compound	system	method	remark	result
Cp2MoH2_ads → CpMoH2_ads + Cp_ads on Mo(110) precovered with 11.4 nm⁻² of H	supercell area of 1.75 nm²	harmonic transition-state theory on optB88-vdW//rev-vdW-DF2	the same calculation in rev-vdW-DF2 missed its lab check on clean surfaces' barriers; an adsorbate's ring lies on the surface, and has nearly left its metal; an adsorbed state may be short-lived; may be too fast, as any rise to the separated fragments isn't counted	log10(k1/s⁻¹), forward step, T = 200 °C 10.6; log10(k1/s⁻¹), forward step, T = 300 °C 10.9; log10(k1/s⁻¹), forward step, T = 400 °C 11.1
amorphous SiO2 with 4.1 OH per nm²	etch step (*O)3Si(OH) + HF(g) + HF(g) → (*O)3SiF + HF(g) + H2O(g) (HF replacing OH, with a second HF as the proton's relay), at a site where one Si atom starts bonded to O at 1.59, O at 1.61, O at 1.64, O at 1.65 Å, 1.45 nm² cell	ωB97M-V//r2SCAN+rVV10	not checked against measurements; one patch of a glass that a learned potential made; one site of one small amorphous model; the surface is metastable, as it has a lower form	total adsorption energy of both molecules before reaction, negative if bound -1.27 eV; ΔEr from isolated reactants to desorbed products -0.17 eV; reaction energy from the separated reactants to the separated products, at the best site found -0.29 eV; energy of the adsorbed product state with respect to the separated reactants -0.92 eV; combined desorption energy of the two gas-phase products 0.75 eV
individual platinum atom adsorbed on the (100) surface of copper under an equibiaxial compressive strain of 3%	-	DFT (PBEsol)	not checked against measurements	minimum activation energy for surface diffusion by hopping 0.910 eV; exchange diffusion barrier with a surface atom 1.026 eV
P dopant on the N sublattice at the (10-10)-plane 180° domain wall in wurtzite AlN	zigzag IDB* wall, defect charge q = 0, A_wall = 185 Å² per defect, flat-wall switching path	PBEsol on r2SCAN+rVV10 geometries	not checked against measurements	barrier to the wall stepping through the defect in the more favourable direction 5.453 eV; Ea for the wall step through the defect, harder direction 5.548 eV; Ea for domain-wall motion past the defect (overall, easy direction) 5.630 eV; highest overall energy barrier for domain-wall motion past the defect in the harder direction 5.648 eV; domain-wall motion barrier without the defect, for the same wall area 5.594 eV